{"formula": "amorphous oxide of Ga and Zn in the atomic ratio 5:1", "case": "Ga atom (neighbours O at 1.85, 1.85, 1.86 and 1.92 Å; nearest metal Ga at 2.81 Å; 1.89 Å from the defect) at an O vacancy (charge +2; the missing O was bonded to 3 Ga; nearest metals Ga at 1.9 Å, Ga at 2.6 Å, Ga at 2.8 Å, Ga at 3.0 Å and Ga at 3.0 Å)", "xc": "LAK ΔSCF on r2SCAN geometries", "remark": "not checked against measurements; a learned potential made the glass; includes a lasting rearrangement of the glass; without the cell's charged background, about 0.2 eV higher per unit of positive charge", "XPS chemical shift ΔEb of the Ga 2p level relative to its mean in the defect-free film [eV]": 0.32}
{"formula": "amorphous-phase Ga2O3", "case": "Ga atom (with a share of the trapped electrons; neighbours O at 1.83, 1.92 and 1.96 Å; nearest metal Ga at 2.51 Å; 1.61 Å from the defect) at an O vacancy (charge 0; the missing O was bonded to 3 Ga; nearest metals Ga at 1.6 Å, Ga at 1.6 Å, Ga at 2.7 Å, Ga at 3.1 Å and Ga at 3.6 Å)", "xc": "r2SCAN ΔSCF", "remark": "not checked against measurements; a learned potential made the glass", "XPS chemical shift ΔEb of the Ga 2p level relative to its mean in the defect-free film [eV]": -0.86}
{"formula": "amorphous InGa3Zn2O8 with an amorphous HfO2 overlayer", "case": "Ga atom (bonded to 3 O at 1.81 to 1.91 Å and 1 Ga at 2.44 Å; 2.2 Å from the defect's centre; 6.6 Å into the amorphous InGa3Zn2O8 from the other interface) at an O vacancy with added 2 H (charge +2; 5.9 Å into the amorphous InGa3Zn2O8 from the interface) in a stack", "xc": "HSE06 ΔSCF", "remark": "atoms' shifts narrowly missed their lab check; one small model of the interface; includes a wider rearrangement of the stack; atoms move off their sites; the passivant doesn't stay bonded at the defect", "Ga 2p chemical shift from the average binding energy in the bulk-like region of the amorphous InGa3Zn2O8 in the absence of the defect [eV]": -0.27}
{"formula": "amorphous oxide of Ga and Zn in the atomic ratio 2:1", "case": "Ga atom (with a share of the trapped electrons; neighbours O at 1.83, 1.83 and 2.00 Å; nearest metal Ga at 2.42 Å; 1.48 Å from the defect) at an O vacancy with one H 3.6 Å away (charge -1; as H on metal; the missing O was bonded to 2 Ga and 1 Zn; the metals nearest to the vacant site are Ga at 1.5 Å, Ga at 1.6 Å, Zn at 2.1 Å, Ga at 3.2 Å and Ga at 3.2 Å)", "xc": "LAK ΔSCF on r2SCAN geometries", "remark": "not checked against measurements; a learned potential made the glass; metals trap two of the electrons; includes a lasting rearrangement of the glass; without the cell's charged background, about 0.2 eV higher per unit of positive charge", "XPS chemical shift ΔEb of the Ga 2p level relative to its mean in the defect-free film [eV]": -0.86}
{"formula": "amorphous In-Ga-Zn oxide (In:Ga:Zn = 1:1:4)", "case": "nearest metal to an H on metal at an O vacancy holding one H (charge -1; with two electrons trapped on metals)", "xc": "HSE06 ΔSCF on r2SCAN geometries", "remark": "not checked against measurements; a learned potential made the glass; without the cell's charged background, about 0.2 eV higher per unit of positive charge; most sites may ionize in a larger cell; some sites include a lasting rearrangement of the glass; most sites are probably less stable than at charge +1", "average Ga 2p binding energy shift for 5 sites occupied by Ga, with respect to the Ga average in the defect-free film [eV]": 0.03, "Ga 2p XPS binding-energy shift from the element's average in the defect-free film (lowest of 5 sites occupied by Ga) [eV]": -0.32, "XPS binding-energy shift of Ga 2p from the gallium average in the defect-free film (highest value among 5 sites where the probed atom is Ga) [eV]": 0.24, "average Zn 2p binding energy shift for 16 sites occupied by Zn, with respect to the Zn average in the defect-free film [eV]": 0.15, "Zn 2p XPS binding-energy shift from the element's average in the defect-free film (lowest of 16 sites occupied by Zn) [eV]": -0.57, "XPS binding-energy shift of Zn 2p from the zinc average in the defect-free film (highest value among 16 sites where the probed atom is Zn) [eV]": 0.60}
{"formula": "amorphous Al2O3 on amorphous InGaZnO4", "case": "Ga atom (bonded to 3 O at 1.77 to 1.80 Å and 1 S at 2.28 Å; bonded to the added S; 1.0 Å into the amorphous InGaZnO4 from the interface) at an O vacancy with added S (charge +2; 1.6 Å into the amorphous InGaZnO4 from the interface) in a stack", "xc": "HSE06 ΔSCF", "remark": "atoms' shifts narrowly missed their lab check; one small model of the interface", "XPS binding-energy shift of Ga 2p from the same atom's defect-free value [eV]": 0.98}
{"formula": "amorphous oxide of In and Ga in the atomic ratio 1:2", "case": "Ga atom (neighbours O at 1.77, 1.86, 1.86 and 1.93 Å; nearest metal Ga at 3.15 Å), quenched structure 7, no defects", "xc": "LAK ΔSCF on r2SCAN geometries", "remark": "not checked against measurements; a learned potential made the glass", "XPS chemical shift ΔEb of the Ga 2p level relative to its mean in the defect-free film [eV]": -0.19}
{"formula": "amorphous InGaZn4O7 with an amorphous HfO2 overlayer", "case": "Ga atom (bonded to 6 O at 1.89 to 2.29 Å; 3.3 Å from the defect's centre; 0.2 Å into the amorphous InGaZn4O7 from the interface) at an O vacancy with added NH (charge +6; 1.6 Å into the amorphous InGaZn4O7 from the interface) in a stack", "xc": "HSE06 ΔSCF", "remark": "atoms' shifts narrowly missed their lab check; one small model of the interface; includes a wider rearrangement of the stack; an unsure alignment; atoms move off their sites; the passivant doesn't stay bonded at the defect", "XPS binding-energy shift of Ga 2p from the same atom's defect-free value [eV]": 0.53}